Computed values

Q: What does LDA give for the (100) surface of TlFeS2 (C2/m) (15.1 Å film) (remark: not the ground state; doubtful)?
A: The DOS near EF (about ±0.2 eV) is 0.658 states/eV per atom.

Q: What does HSE06 give for the (101) surface of Mg2NbPd3 (P4/mmm) (14.1 Å film)?
A: The DOS near EF (about ±0.2 eV) is 0.431 states/eV per atom.

Q: What does optB88-vdW give for the (010) surface plane of Ti2VSi2Ge (Cmmm, orthorhombic) (4.3 Å thin film)?
A: The DOS near EF (about ±0.2 eV) is 0.724 states/eV per atom.

Task: estimate the HSE12s result for a (110)-oriented film of ScPtGaAl (thickness t ≈ 12 Å (ordered-cell indices)).
Answer: DOS near EF (about ±0.2 eV) 0.407 states/eV per atom

Task: estimate the HSE06 result for MgRuNiGa (F-43m, cubic).
Answer: DOS near EF (about ±0.2 eV) 0.294 states/eV per atom and ⟨vF⟩ 7.613 10⁵ m/s

Task: estimate the HSE03 result for the (110) surface plane of MgScZr2 (P4mm, tetragonal) (11.1 Å thin film).
Answer: DOS near EF (about ±0.2 eV) 1.300 states/eV per atom

Q: What does r²SCAN+SOC give for the (110) surface of YIrGe (Pnma) (7.2 Å film)?
A: The DOS near EF (about ±0.2 eV) is 0.538 states/eV per atom.

Task: estimate the r2SCAN result for the (100) surface plane of Au3Ag2In2 (C2/m, monoclinic) (9.2 Å thin film).
Answer: DOS near EF (about ±0.2 eV) 0.308 states/eV per atom